r²SCAN+D3(BJ) gives ordered CBr0.5I0.5 [No. 15] a mean distance from the I site to its first shell of neighbours of 2.093 Å.